First-principles data

| crystal | symmetry | case | theory | remark | result |
|---|---|---|---|---|---|
| orthorhombic Sr₂SnS₄ | Ama2, orthorhombic | Sn on the Sr site (Sn_Sr), 4b site (0.25, 0.19, 0.46) | r²SCAN+rVV10 with HSE06 band edges | further charges may be stable | ε(+2/+1) − Ev 0.86 eV; Ec − ε(+2/+1) 2.75 eV; ε(+1/0) − Ev 0.90 eV; Ec − ε(+1/0) 2.71 eV |
| rhombohedral YZnPO | R3̄m, rhombohedral | Al-for-Zn substitution (Al_Zn) | r²SCAN with HSE06 band edges | - | ε(+1/0) − Ev 1.81 eV; Ec − ε(+1/0) 0.23 eV; ε(0/-1) − Ev 1.85 eV; Ec − ε(0/-1) 0.19 eV |